DFT results

ZnGaInO4 (P2/m, No. 10), tin incorporated on the gallium sublattice adjacent to antisite zinc on the gallium sublattice (SnGa–ZnGa), Ga/Zn row ordering, q = 0
functional: DFT-r2SCAN
remark: such values missed their lab check, which had only other elements
ΔEB(Zn 2p) w.r.t. perfect bulk (initial-state approx., 1 atom, 1.6 Å from defect center): -0.04 eV
mean Zn 2p BE shift vs. defect-free bulk in the initial-state approximation (2 atoms 2.9 Å from the defect centre, lower-valued of 2 groups at this distance): -0.16 eV
initial-state ΔEB(Zn 2p) w.r.t. perfect crystal (avg. of 2 atoms at r = 2.9 Å from defect center, higher-valued of 2 site types at this r): 0.11 eV
initial-state Zn 2p core-level binding-energy shift relative to the perfect crystal, averaged over 2 atoms 4.3 Å from the defect center: -0.15 eV